vitreous SrTiO3, reaction Ti-O + NH3 → Ti-NH2 + H-O of one molecule with one Ti-O bond, at one 1.98 Å bond picked for a low transition state and for a low product, with the attacked Ti bonded to 5 O, and the leaving O to 3 Ti and 1 Sr at angles of 96°, 107° and 156° to the bond by r2SCAN on r2SCAN+rVV10 geometries (remark: barely checked against measurements; a learned potential made the glass; other bonds change too; probably about 0.2 eV too low, to judge by coupled cluster on molecules; the search is unsure in glasses with a metal; the attacked bond doesn't fully break) -> energy of the activated complex relative to the free gas and the bare glass 0.42 eV, E_act with respect to the molecule's most favorable state next to the bond 0.17 eV
bare In0.5Ga0.5As(110) surface, recoil ejection of In from the surface, momentum imparted along the outward normal to In lying 0.71 Å below the uppermost atom and held to the surface by 3 In-As bonds, 1.46 nm² surface cell at 0 K by r2SCAN molecular dynamics (remark: not checked against measurements; from the kinematics of one elastic head-on hit from behind, so not a sputtering threshold) -> minimum He ion energy needed to transfer the threshold recoil energy 44.8 eV, minimum Ne ion energy needed to transfer the threshold recoil energy 11.5 eV, minimum Ar ion energy needed to transfer the threshold recoil energy 7.62 eV, minimum Kr ion energy needed to transfer the threshold recoil energy 5.98 eV, minimum Xe ion energy needed to transfer the threshold recoil energy 5.86 eV, minimum electron kinetic energy needed to reach the recoil threshold 246 keV